Q: What does PBEsol+DMFT at 600 K with a fixed double counting, paramagnetic give for hexagonal CoSe (double counting: fixed, kelvin: 600)?
A: The Eg (DMFT, paramagnetic) is 0.0 eV, the DMFT mass renormalization is 2.8, the electronic specific heat coefficient γ per formula unit from dynamical mean-field theory is 15.1 mJ/(mol K²), the largest long-time local moment (z component, paramagnetic DMFT) is 0.8 Bohr magnetons and the largest unscreened (instantaneous) local moment along one axis within DMFT is 1.59 Bohr magnetons.